Crystal  Symmetry  Method  Volume per atom [A^3/atom]
Sr26ScO27  Fm-3m  r²SCAN  17